Computed values

Within transition-state theory on optB88-vdW//r2SCAN+rVV10, the reaction O-H* + Ru(EtCp)2 → O-Ru(EtCp)* + EtCpH (Ru(EtCp)2 = bis(ethylcyclopentadienyl)ruthenium) at a full inhibitor layer of bis(dimethylamino)dimethylsilane (bound by SiMe2(NMe2)2 + 2 H* → SiC4H13N* + C2H7N; 2.0 per nm²), less one molecule per cell, on W native oxide, modeled as a-WO₃ with 4.1 OH/nm² (1.46 nm² slab cell, gas phase at 10 Pa) (remark: not checked against measurements; from a constrained structure, not a true saddle; one patch of a glass that a learned potential made; with estimated vibrations) is found to have a log10 of the net rate per site in s⁻¹, ignoring competing reactions (150 °C) of -9.2, a log10 of the net rate per site in s⁻¹, ignoring competing reactions (250 °C) of -6.6 and a log10 of the net rate per site in s⁻¹, ignoring competing reactions (350 °C) of -5.7. A germanium dopant on a titanium site in rhombohedral barium metatitanate was studied in r2SCAN, where its unpaired electrons (charge +2) equals 0.0, its unpaired electrons (charge +1) equals 1 and its unpaired electrons (charge 0) equals 0.0. one W atom on free-standing single-layer h-BN with one missing B atom, under 6% biaxial tensile strain was studied in RPBE on r2SCAN+rVV10 geometries (remark: the same calculation in r2SCAN+rVV10 missed its lab check), where its binding energy (at its deepest site, against the free atom, positive if bound) equals 10.08 eV, its energy relative to the free atom (at the transition state for passing through) equals -9.65 eV, its energy relative to an adatom on the pristine sheet (at its deepest site) equals -10.09 eV and its energy relative to an adatom on the pristine sheet (at the transition state for passing through) equals -9.66 eV. A surface Mo atom (bonded to H and 10 Mo, and to P of the adsorbate; level with the adsorbate-free surface's top heavy atom; one of 3 alike) beside reacted PH3 (split into P (on Mo) and 3 × H (on Mo)) on bare Mo(110) (coverage 0.89 per nm²) was studied in r2SCAN ΔSCF on r2SCAN+rVV10 geometries (remark: its lab check passed, but had no case like this; other products may be lower), where its core-level Mo 3d5/2 binding energy (from the Fermi level, calibrated to one measured line) equals 227.85 eV, its core-level Mo 3d5/2 binding-energy shift (relative to the substrate's own line) equals -0.04 eV, its initial-state part of the Mo 3d5/2 shift (relative to the substrate's own line) equals 0.02 eV and its final-state (screening) part of the Mo 3d5/2 shift (relative to the substrate's own line) equals -0.06 eV.